{"compound": "oxidation of the Si-H bond of Si(SiH3)2(OH)-H by H2O2 in F⁻-containing aqueous solution, Si(SiH3)2(OH)-H modelling Si", "system": "3 further explicit waters, etchant at 1 mol/L, its parts already together, multistep oxidation", "method": "ωB97M-V/C-PCM//B3LYP-D4", "remark": "this method missed its lab check", "free energy of the pre-reaction complex with respect to the isolated reactants at 25 °C [kJ mol⁻¹]": 14.6, "Gibbs free energy of the intermediate (adduct) relative to the separated reactants at 25 °C [kJ mol⁻¹]": 40.5, "G(TS2) − G(separated reactants) for H–O bond making, Si–H and O–O bond breaking and H transfer at 25 °C [kJ mol⁻¹]": 90.2, "ΔG of the product complex vs. separated reactants (25 °C) [kJ mol⁻¹]": -424.6}
{"compound": "the aqueous cleavage of the Ge-Ge bond of Ge(OH)3-GeH3 (a cluster model of germanium) by water (helped by NH3)", "system": "3 further explicit waters, etchant at 1 mol/L, associative path", "method": "ωB97M-V/SMD//B3LYP-D4", "remark": "this method missed its lab check", "free energy of the pre-reaction complex with respect to the isolated reactants at 25 °C [kJ mol⁻¹]": 22.4, "Gibbs free energy of the first transition state (Ge-O bond formation and H transfer) relative to the separated reactants at 25 °C [kJ mol⁻¹]": 48.1, "ΔG of the first intermediate (adduct) vs. separated reactants at 25 °C [kJ mol⁻¹]": 40.7, "ΔG(separated reactants → TS2) for Ge–Ge bond cleavage at 25 °C [kJ mol⁻¹]": 101.9, "free energy of intermediate 2, with the bond cleaved and a new group on the centre, relative to the isolated reactants at 25 °C [kJ mol⁻¹]": 97.6, "G(TS3, H transfer) − G(isolated reactants) at 25 °C [kJ mol⁻¹]": 112.0}
{"compound": "HF-mediated Ta–O bond scission in the Ta2O5 model cluster TaO(OH)2-OTaO(OH)2 in water", "system": "6 further explicit waters, etchant at 1 mol/L, a path on which the metal first binds the new group", "method": "LC-ωPBE-D3(BJ)/SMD//B3LYP-D4", "remark": "this method missed its lab check; includes the metal's uptake of water; the metal may hold too few waters; forms with a further bridge, which can be much lower, were left out", "free energy of the pre-reaction complex with respect to the isolated reactants at 25 °C [kJ mol⁻¹]": -108.4, "free energy of TS1 with respect to the isolated reactants at 25 °C (Ta–F formation with 2 H transfers) [kJ mol⁻¹]": -74.9, "ΔG of the first intermediate (bond unbroken, new non-aqua ligand on the metal) vs. separated reactants at 25 °C [kJ mol⁻¹]": -142.5, "G_rel of the 2nd TS (H transfer, 25 °C, reference: reactants at infinite separation) [kJ mol⁻¹]": -100.2, "Gibbs free energy change at 25 °C from the separated reactants to the second intermediate, with the bond intact and a new non-water ligand on the metal center [kJ mol⁻¹]": -119.8, "ΔG‡ for Ta-O bond cleavage via TS3 measured from the separated reactants at 25 °C [kJ mol⁻¹]": -79.2}
{"compound": "Si–O bond-breaking reaction of the SiO2 model cluster Si(OH)F2-OSi(OH)3 with HO2⁻ (O–O bond retained) in water", "system": "3 further explicit waters, etchant at 1 mol/L, associative path", "method": "LC-ωPBE-D3(BJ)/SMD//B3LYP-D4", "remark": "this method missed its lab check", "free energy of the pre-reaction complex with respect to the isolated reactants at 25 °C [kJ mol⁻¹]": -44.2, "Gibbs free energy of the first transition state (Si-O bond formation and H transfer) relative to the separated reactants at 25 °C [kJ mol⁻¹]": -3.2, "ΔG of the first intermediate (adduct) vs. separated reactants at 25 °C [kJ mol⁻¹]": -43.1, "Gibbs energy of the Si–O bond-forming transition state (TS2) at 25 °C measured from the reactants at infinite separation [kJ mol⁻¹]": -3.2, "second-intermediate free energy referenced to the free reactants (adduct, 25 °C) [kJ mol⁻¹]": -12.8, "ΔG(TS3, 3 H transfers) vs. separated reactants at 25 °C [kJ mol⁻¹]": 16.0}
{"compound": "hydrolysis of the Si–O bond in the SiO2 cluster model Si(OH)2F-OSi(OH)3 by H2O in aqueous solution", "system": "4 further explicit waters, in pure water, associative path", "method": "ωB97M-V/C-PCM//B3LYP-D4", "remark": "this method missed its lab check", "free energy of the pre-reaction complex with respect to the isolated reactants at 25 °C [kJ mol⁻¹]": 4.4, "relative Gibbs energy of TS1 (Si-O formation, 25 °C, separated reactants taken as zero) [kJ mol⁻¹]": 34.8, "ΔG of the first intermediate (adduct) vs. separated reactants at 25 °C [kJ mol⁻¹]": 37.0, "G_rel of the 2nd TS (H transfer, 25 °C, reference: reactants at infinite separation) [kJ mol⁻¹]": 52.3, "second-intermediate free energy referenced to the free reactants (adduct, 25 °C) [kJ mol⁻¹]": 49.5, "G(TS3, H transfer) − G(isolated reactants) at 25 °C [kJ mol⁻¹]": 56.9}
{"compound": "aqueous cleavage of the Si-O bond of SiF3-OAl(OH)3⁻ (a cluster model of a silicate of Al) by F⁻", "system": "3 further explicit waters, etchant at 1 mol/L, associative path", "method": "PBE0-D3(BJ)/SMD//B3LYP-D4", "remark": "this method missed its lab check; continuum solvation is poor at so high a charge; includes the metal's uptake of water; the metal may hold too few waters; forms with a further bridge, which can be much lower, were left out", "free energy of the pre-reaction complex with respect to the isolated reactants at 25 °C [kJ mol⁻¹]": 36.0, "ΔG of the first intermediate (adduct) vs. separated reactants at 25 °C [kJ mol⁻¹]": 5.8, "Gibbs energy of the Si–O bond-forming transition state (TS2) at 25 °C measured from the reactants at infinite separation [kJ mol⁻¹]": 42.7, "second-intermediate free energy referenced to the free reactants (adduct, 25 °C) [kJ mol⁻¹]": 34.5, "ΔG(TS3, 2 H transfers) vs. separated reactants at 25 °C [kJ mol⁻¹]": 51.1, "Gibbs free energy of the third intermediate (adduct) relative to the separated reactants at 25 °C [kJ mol⁻¹]": 20.6}
{"compound": "Si-H bond scission in SiH2(SiH3)-H by OH⁻ and N(CH3)4⁺ in aqueous solution (model of silicon)", "system": "3 further explicit waters, etchant at 1 mol/L, its parts already together, associative path", "method": "PBE0-D3(BJ)/SMD//B3LYP-D4", "remark": "this method missed its lab check", "free energy of the pre-reaction complex with respect to the isolated reactants at 25 °C [kJ mol⁻¹]": 25.4, "relative Gibbs energy of TS1 (Si-O formation, 25 °C, separated reactants taken as zero) [kJ mol⁻¹]": 48.4, "Gibbs free energy of the intermediate (adduct) relative to the separated reactants at 25 °C [kJ mol⁻¹]": 32.9, "Gibbs free energy of TS2 (Si–H bond cleavage with H transfer) relative to the separated reactants at 25 °C [kJ mol⁻¹]": 58.0, "ΔG of the product complex vs. separated reactants (25 °C) [kJ mol⁻¹]": -52.6}
{"compound": "the aqueous cleavage of the Si-N bond of SiF3-NHSi(OH)3 (a cluster model of silicon nitride) by water (helped by H3PO4)", "system": "3 further explicit waters, etchant at 1 mol/L, associative path", "method": "PBE0-D3(BJ)/SMD//B3LYP-D4", "remark": "this method missed its lab check", "free energy of the pre-reaction complex with respect to the isolated reactants at 25 °C [kJ mol⁻¹]": 10.5, "relative Gibbs energy of TS1 (Si-O formation, 25 °C, separated reactants taken as zero) [kJ mol⁻¹]": 26.4, "ΔG of the first intermediate (adduct) vs. separated reactants at 25 °C [kJ mol⁻¹]": 5.4, "G_rel of the 2nd TS (H transfer, 25 °C, reference: reactants at infinite separation) [kJ mol⁻¹]": 19.7, "second-intermediate free energy referenced to the free reactants (adduct, 25 °C) [kJ mol⁻¹]": -16.7, "ΔG(isolated reactants → TS3) at 25 °C with the Si-O bond forming in TS3 [kJ mol⁻¹]": 3.7}
{"compound": "HF2⁻/NH4⁺ attack on the Si–N bond of Si(OSiH3)2(NH2)–NHSiH3 (SiON cluster model) in water", "system": "3 further explicit waters, etchant at 1 mol/L, its parts already together, associative path", "method": "ωB97M-V/C-PCM//B3LYP-D4", "remark": "this method missed its lab check", "free energy of the pre-reaction complex with respect to the isolated reactants at 25 °C [kJ mol⁻¹]": 41.3, "relative Gibbs energy of TS1 (Si-F formation, 25 °C, separated reactants taken as zero) [kJ mol⁻¹]": 48.2, "ΔG of the first intermediate (adduct) vs. separated reactants at 25 °C [kJ mol⁻¹]": -15.6, "Gibbs energy of the Si–F bond-forming transition state (TS2) at 25 °C measured from the reactants at infinite separation [kJ mol⁻¹]": 20.8, "second-intermediate free energy referenced to the free reactants (adduct, 25 °C) [kJ mol⁻¹]": -17.8, "G(TS3, H transfer) − G(isolated reactants) at 25 °C [kJ mol⁻¹]": -4.1}
{"compound": "aqueous cleavage of the Si-C bond of Si(OH)2-CH2 in the ring Si(OH)2CH2(SiH2CH2) (a cluster model of SiC or SiCO) by OH⁻", "system": "3 further explicit waters, etchant at 1 mol/L, associative path", "method": "PBE0-D3(BJ)/SMD//B3LYP-D4", "remark": "this method missed its lab check", "free energy of the pre-reaction complex with respect to the isolated reactants at 25 °C [kJ mol⁻¹]": -2.9, "relative Gibbs energy of TS1 (Si-O formation, 25 °C, separated reactants taken as zero) [kJ mol⁻¹]": 49.8, "Gibbs free energy of the intermediate (adduct) relative to the separated reactants at 25 °C [kJ mol⁻¹]": 33.0, "G_rel(TS2) at 25 °C (Si–C bond rupture and H transfer, separated reactants = 0) [kJ mol⁻¹]": 47.7, "ΔG of the product complex vs. separated reactants (25 °C) [kJ mol⁻¹]": -157.1}
{"compound": "aqueous cleavage of the Si-O bond of Si(OSiH3)2(O⁻)-OSiH3 (a cluster model of SiO2 in an alkali) by water", "system": "3 further explicit waters, in pure water, associative path", "method": "PBE0-D3(BJ)/SMD//B3LYP-D4", "remark": "this method missed its lab check", "free energy of the pre-reaction complex with respect to the isolated reactants at 25 °C [kJ mol⁻¹]": -25.7, "Gibbs free energy of the first transition state (Si-O bond formation and H transfer) relative to the separated reactants at 25 °C [kJ mol⁻¹]": 51.9, "Gibbs free energy of the intermediate (adduct) relative to the separated reactants at 25 °C [kJ mol⁻¹]": 8.3, "relative free energy of TS2 at 25 °C (Si-O cleavage, separated reactants taken as zero) [kJ mol⁻¹]": 35.0, "ΔG of the product complex vs. separated reactants (25 °C) [kJ mol⁻¹]": -14.6}
{"compound": "Ge-H bond cleavage of cluster GeH2(SiH3)-H (SiGe model) by H2O(aq) helped by NH3", "system": "3 further explicit waters, etchant at 1 mol/L, direct path with no adduct", "method": "LC-ωPBE-D3(BJ)/SMD//B3LYP-D4", "remark": "this method missed its lab check", "free energy of the pre-reaction complex with respect to the isolated reactants at 25 °C [kJ mol⁻¹]": 29.3, "Gibbs free energy of activation for Ge–O bond formation, Ge–H bond cleavage and 2 H transfers at 25 °C relative to the separated reactants [kJ mol⁻¹]": 145.2, "ΔG of the product complex vs. separated reactants (25 °C) [kJ mol⁻¹]": 29.5}
{"compound": "aqueous-phase attack of the H2F3⁻ ion that cleaves the Si–N bond of Si(OH)2F-NHSiH3 (a cluster representing silicon nitride)", "system": "3 further explicit waters, etchant at 1 mol/L, associative path", "method": "PBE0-D3(BJ)/SMD//B3LYP-D4", "remark": "this method missed its lab check", "free energy of the pre-reaction complex with respect to the isolated reactants at 25 °C [kJ mol⁻¹]": -1.5, "Gibbs free energy of the first transition state (Si-F bond formation and H transfer) relative to the separated reactants at 25 °C [kJ mol⁻¹]": 48.7, "Gibbs free energy of the intermediate (adduct) relative to the separated reactants at 25 °C [kJ mol⁻¹]": -6.7, "relative free energy of TS2 at 25 °C (Si-N cleavage, separated reactants taken as zero) [kJ mol⁻¹]": -0.5, "ΔG of the product complex vs. separated reactants (25 °C) [kJ mol⁻¹]": -39.7}
{"compound": "wet-etch reaction in which aqueous HF2⁻ breaks the Ge-Ge bond of germanium modeled as a Ge(OH)2F-GeH3 cluster", "system": "3 further explicit waters, etchant at 1 mol/L, associative path", "method": "r²SCAN-D4/SMD//B3LYP-D4", "remark": "this method missed its lab check", "free energy of the pre-reaction complex with respect to the isolated reactants at 25 °C [kJ mol⁻¹]": 12.4, "ΔG of the first intermediate (adduct) vs. separated reactants at 25 °C [kJ mol⁻¹]": 0.8, "Gibbs energy at 25 °C of the 2nd TS (Ge–F bond formation, 2 hydrogen transfers) minus that of the separated reactants [kJ mol⁻¹]": 55.1, "second-intermediate free energy referenced to the free reactants (adduct, 25 °C) [kJ mol⁻¹]": 20.1, "TS3 Gibbs energy relative to the reactant asymptote, Ge-Ge bond rupture, 25 °C [kJ mol⁻¹]": 118.3, "ΔG(INT3) vs. separated reactants (bond broken, new group on the center, 25 °C) [kJ mol⁻¹]": 102.0}
{"compound": "the aqueous cleavage of the Si-N bond of SiF2-NH in the ring SiF2NH(SiH2NH)2 (a cluster model of silicon nitride) by water (helped by H3PO4)", "system": "3 further explicit waters, etchant at 1 mol/L, associative path", "method": "LC-ωPBE-D3(BJ)/SMD//B3LYP-D4", "remark": "this method missed its lab check", "free energy of the pre-reaction complex with respect to the isolated reactants at 25 °C [kJ mol⁻¹]": 28.1, "ΔG of the first intermediate (adduct) vs. separated reactants at 25 °C [kJ mol⁻¹]": 21.2, "G_rel of the 2nd TS (H transfer, 25 °C, reference: reactants at infinite separation) [kJ mol⁻¹]": 22.1, "second-intermediate free energy referenced to the free reactants (adduct, 25 °C) [kJ mol⁻¹]": -0.1, "ΔG(isolated reactants → TS3) at 25 °C with the Si-O bond forming in TS3 [kJ mol⁻¹]": 36.5, "Gibbs free energy of the third intermediate (adduct) relative to the separated reactants at 25 °C [kJ mol⁻¹]": -0.2}
{"compound": "the aqueous oxidation of the Si-Si bond of SiF3-SiH2PH2 (a cluster model of phosphorus-doped silicon) by HO2⁻", "system": "3 further explicit waters, etchant at 1 mol/L, multistep oxidation", "method": "ωB97M-V/C-PCM//B3LYP-D4", "remark": "this method missed its lab check", "free energy of the pre-reaction complex with respect to the isolated reactants at 25 °C [kJ mol⁻¹]": 18.2, "Gibbs free energy of the intermediate (adduct) relative to the separated reactants at 25 °C [kJ mol⁻¹]": -65.2, "Gibbs energy of the second transition state relative to the separated reactants (2 Si-O bonds form, Si-Si breaks, O-O breaks and H transfer, 25 °C) [kJ/mol]": -26.0, "ΔG of the product complex vs. separated reactants (25 °C) [kJ mol⁻¹]": -613.5}